DFT results

| Crystal | Space group | Case | Theory | Remark | Result |
|---|---|---|---|---|---|
| FeNiB | Ima2 | +1.2% biaxial strain in the (001) plane | PBE | - | magnetic moment 0.83 Bohr magnetons per atom |
| orthorhombic O6 Pb2 Sn1 Ti1 | Amm2, #38 | - | PW91 | doubtful | orientationally averaged effective hole mass (harmonic average) 0.640 m_0 |
| Ti6SeS5 | P-6m2 | -0.75% biaxial strain in the (0001) plane | PBEsol | - | lattice parameter a 3.207 Å; cell parameter along the c axis 19.52 Å; crystal density 5.029 g/cm3; mean NN distance 2.453 Å; min. Ti–1NN distance 2.435 Å; longest center-to-vertex distance in the Ti coordination polyhedron 2.556 Å |
| orthorhombic Al3 As5 Ga3 N1 | Pmm2, #25 | ε_biax = +1.6% in the (001) plane | PBE | - | conduction-band effective mass 0.19 m_0 |
| tetragonal ordered AlP0.6As0.4 | I-4m2, #119 | ε_biax = -1.5% in the (110) plane | GFN1-xTB (tight binding) | - | strain energy 2.906 meV per atom; mean in-plane stress σ∥ (positive = tensile) -1.480 GPa |
| trigonal Ge1 In3 S7 Sb1 | P3m1, #156 | - | r²SCAN | - | conduction-band effective mass 0.48 m_0 |
| orthorhombic As1 Ca2 Cd2 I2 Sb1 | Fmm2, #42 | shear strain of +1.2% between the [001] and [100] directions | SevenNet-0 (machine-learned potential) | - | strain energy -1.517 meV per atom; shear stress -0.104 GPa |
| rhombohedral C1 Ge4 Si3 Sn2 | R3m, #160 | - | PET-MAD-S 1.6 (machine-learned potential) | - | enthalpy of formation 0.40 eV per atom |